DFT results

Formula	Symmetry	System	Functional	Remark	Result
Si2N2O	Cmc2_1, #36	nitrogen–vacancy complex (N_O–V_O), charge -1, Cs symmetry, local vibrational mode: the 2nd highest of 2, in a phonon gap	PBEsol at r²SCAN's lattice	its lab check passed, but had no case like this; the structure may be metastable in r2SCAN; may lie within the host's longitudinal optical band	harmonic vibrational wavenumber 783 1/cm
hydroxylated monoclinic HfO2(-111), with 2.3 terminal OH and 2.3 bridging OH per nm²	-	band of the O-H stretch of hydrogen-bonded OH bonded to two Hf (3 modes per cell) at the reacting site before the step O-H* + HfI4 → O-HfI3* + HI, 1.3 nm² cell	rev-vdW-DF2	such values missed their lab check in r2SCAN+rVV10	intensity-weighted centroid of the harmonic frequencies 2946 1/cm
gaseous GeFBr2⁺	-	singlet, cation of: dibromofluorogermyl radical	ωB97X-D3(BJ)	-	harmonic wave number ν̃ of vibration 1 of 6 in order of increasing energy 99 1/cm; harmonic wave number ν̃ of vibration 2 of 6 in order of increasing energy 153 1/cm; harmonic wave number ν̃ of vibration 3 of 6 in order of increasing energy 187 1/cm; harmonic wave number ν̃ of vibration 4 of 6 in order of increasing energy 314 1/cm; harmonic wave number ν̃ of vibration 5 of 6 in order of increasing energy 449 1/cm; harmonic wave number ν̃ of vibration 6 of 6 in order of increasing energy 816 1/cm
beta-Si3N4	P63/m	interstitial C, charge +1, C1 symmetry, local vibrational mode: the 2nd highest of 2, mostly of atoms other than the defect's C, in a phonon gap	HSE06 at r²SCAN's lattice	its lab check passed, but had no case like this; may lie within the host's longitudinal optical band	harmonic vibrational wavenumber 773 1/cm
m-ZrO2	-	yttrium–hydrogen complex (Y_Zr–H_i), charge 0, C1 symmetry, local vibrational mode: the highest of 2, mainly a stretch of O-H	DFT-r2SCAN	-	harmonic vibrational wavenumber 3547 1/cm; wavenumber ν̃ in the harmonic approximation for ²H on the defect's H site 2578 1/cm; harmonic vibrational frequency with ¹⁸O substituted for ¹⁶O at an O site 0.97 Å from the defect H atom 3536 1/cm
quartz (SiO2)	P3_221, #154	carbon–gallium complex (C_Si–Ga_Si), charge 0, C1 symmetry, local vibrational mode: the 2nd highest of 2	PBEsol at r²SCAN's lattice	its lab check passed, but had no case like this	harmonic vibrational wavenumber 1375 1/cm
Ge(100)-(2×1), with one H on each dimer atom	-	band of the symmetric N-C stretch of CH3 bonded to N (mixed with the rock of CH3 bonded to N; one mode per cell) at the reacting site after the step Ge-H* + SiMe3(NMe2) → Ge-NMe2* + SiHMe3, 1.3 nm² cell	rev-vdW-DF2	the product may have lower forms	ω_harm 927 1/cm
Si(100)-p(2×2) (clean, buckled dimers)	-	band of the symmetric C-H stretch of CH3 bonded to N (2 modes per cell) at the reacting site after the step SiMe3(NMe2) → SiMe3* + NMe2*, 1.2 nm² cell	r²SCAN+rVV10	the product may have lower forms	intensity-weighted centroid of the harmonic frequencies 2947 1/cm; band position with Morse anharmonic correction 2817 1/cm; harmonic freq. (deuterated, H → D) 2117 1/cm
hydroxylated wurtzite ZnO(0001) (5.6 bridging OH/nm²)	-	band of the bend of OH bonded to three Zn (the lower in wavenumber of 2 such; one mode per cell), 1.1 nm² cell	r²SCAN+rVV10	such values missed their lab check in r2SCAN+rVV10; the slab has an unscreened polarization field	ω_harm 411 1/cm; harmonic freq. (deuterated, H → D) 308 1/cm
gaseous BeCl2⁺	-	doublet, cation of: beryllium dichloride	ωB97X-D3(BJ)	-	harmonic wave number ν̃ of vibration 1 of 4 in order of increasing energy 60 1/cm; harmonic wave number ν̃ of vibration 2 of 4 in order of increasing energy 137 1/cm; harmonic wave number ν̃ of vibration 3 of 4 in order of increasing energy 245 1/cm; harmonic wave number ν̃ of vibration 4 of 4 in order of increasing energy 745 1/cm
zinc-blende InP	-	nitrogen–oxygen complex (N_P–O_P), charge 0, Cs symmetry, local vibrational mode: the 4th highest of 6	DFT-r2SCAN	-	harmonic vibrational wavenumber 397 1/cm; ω_harm (¹⁶O→¹⁸O at defect O) 376 1/cm
gaseous RuBr3	-	name: ruthenium tribromide	ωB97X-D3(BJ)	-	harmonic wave number ν̃ of vibration 1 of 6 in order of increasing energy 56 1/cm; harmonic wave number ν̃ of vibration 2 of 6 in order of increasing energy 62 1/cm; harmonic wave number ν̃ of vibration 3 of 6 in order of increasing energy 72 1/cm; harmonic wave number ν̃ of vibration 4 of 6 in order of increasing energy 242 1/cm; harmonic wave number ν̃ of vibration 5 of 6 in order of increasing energy 319 1/cm; harmonic wave number ν̃ of vibration 6 of 6 in order of increasing energy 345 1/cm
alpha-Al2O3	-	carbon–gallium complex (C_O–Ga_Al), charge -2, C1 symmetry, local vibrational mode: the 2nd highest of 2	DFT-r2SCAN	its lab check passed, but had no case like this; the structure may be metastable in r2SCAN; may lie within the host's longitudinal optical band	harmonic vibrational wavenumber 912 1/cm; harmonic frequency with ¹³C substituted for ¹²C at the defect C atom 888 1/cm
hydroxylated MgO(111), with 13.1 bridging OH per nm²	-	band of the symmetric Hf-Cl stretch of Cl bonded to Hf (mixed with the motion of the slab's own bonds; one mode per cell) at the reacting site after the step O-H* + HfCl4 → O-HfCl3* + HCl, 0.9 nm² cell	DFT-PBEsol	such values missed their lab check in r2SCAN+rVV10; the product may have lower forms; less sure, as it couples to atoms that were held	ω_harm 313 1/cm
4H-SiC	P63mc	interstitial N, 4H polytype, charge 0, Cs symmetry, local vibrational mode: the highest of 4, mainly a stretch of C-N	RPBE at r²SCAN's lattice	-	harmonic vibrational wavenumber 1312 1/cm
gaseous GaClI2⁻	-	doublet, anion of: chlorodiiodogallium	ωB97X-D3(BJ)	-	harmonic wave number ν̃ of vibration 1 of 6 in order of increasing energy 53 1/cm; harmonic wave number ν̃ of vibration 2 of 6 in order of increasing energy 83 1/cm; harmonic wave number ν̃ of vibration 3 of 6 in order of increasing energy 100 1/cm; harmonic wave number ν̃ of vibration 4 of 6 in order of increasing energy 193 1/cm; harmonic wave number ν̃ of vibration 5 of 6 in order of increasing energy 224 1/cm; harmonic wave number ν̃ of vibration 6 of 6 in order of increasing energy 335 1/cm